We ran Boltzmann equation in r2SCAN on BBe2N4P (I-4) (temperature: 300) and found that its r2SCAN direction-averaged lattice thermal conductivity κ_L at 300 K is 258.9 W/mK, its minimum over directions of the lattice thermal conductivity κ_l at 300 K from r2SCAN Boltzmann transport is 248.83 W/mK, its ratio of largest to smallest principal lattice thermal conductivity at 300 K from the phonon Boltzmann equation at the r²SCAN level is 1.12, its r2SCAN BTE mode-averaged phonon linewidth normalized by frequency at 300 K is 0.10 % and its proportion of κ_L due to wave-like phonon tunnelling at 300 K (Boltzmann equation, r2SCAN) is 0.04 %.
When Li3Zn (Pm-3m) is calculated with r²SCAN, the bulk modulus K is 23 GPa.
We ran r²SCAN on CdCsSbTe3 (Cmcm) and found that its formation energy is -0.62 eV atom⁻¹.
We ran r2SCAN+rVV10 on AgIRb2 (P4/mmm) and found that its formation energy is -0.70 eV atom⁻¹.
When Ga2TeSe (R3m) is calculated with vdW-DF3-opt2, the density ρ is 5.19 g/cm^3 and the ΔE vs. competing phases is 29 meV per atom.
When AsSbSeTe2 (P3m1) is calculated with r2SCAN+rVV10, the calculated E_g^dir is 0.59 eV.
We ran HSE06 on Cd2MgSb4Zn (Pc) and found that its calculated E_g^dir is 0.73 eV.
When AgPt (P-6m2) is calculated with r²SCAN, the density ρ is 15.66 g/cm^3, the ΔE vs. competing phases is 11 meV per atom, the cohesive energy of the solid is 4.35 eV atom⁻¹ and the electronic density of states at the Fermi level N(E_F) is 0.39 per eV per atom.